Simulation summary

UIrGa5 (P4/mmm, No. 123), Ir-193 Moessbauer spectrometry | r2SCAN meta-GGA | iridium isomer shift referenced to metallic iridium: 0.01 mm/s
Al(SO4)F (C2/c, No. 15) | HSE06 hybrid DFT | calculated lowest direct bandgap: 8.41 eV | calculated SOC-corrected band gap: 8.41 eV